{"compound": "HC2N3", "space_group": "Cmc21", "system": "(110) surface, 7.7 Å film", "method": "HSE12s", "calculated band gap E_g [eV]": 4.63}
{"compound": "CuAsSe", "space_group": "#62", "system": "(100) facet, 17.4 Å film", "method": "HSE06", "remark": "doubtful", "calculated band gap E_g [eV]": 0.24}
{"compound": "SrMg2F6", "space_group": "#162", "system": "(11-20) facet, 10.5 Å film", "method": "HSE06", "calculated band gap E_g [eV]": 8.20}
{"compound": "Pt5PdGe2Si", "space_group": "#38", "system": "(010) facet, 22.8 Å film", "method": "LDA", "calculated band gap E_g [eV]": 0.00}